Calculated properties

We ran PBEsol ΔSCF on r²SCAN+rVV10 geometries on a C atom (in a molecule with no bond to the surface; bonded to 3 H and N; one of 4 alike) of intact adsorbed W(NtBu)2(NMe2)2 on α-cristobalite SiO$_{2}$ (101) with a trimethylsiloxy grafting density of 2.4 nm⁻² and a surface OH density of 2.4 nm⁻² (coverage 0.61 per nm²) (remark: not checked against measurements; one of several forms of this termination) and found that its ΔE$_{B}$(C 1s) w.r.t. C bonded to 3 H and N in gas-phase W(NtBu)2(NMe2)2 is -0.94 eV.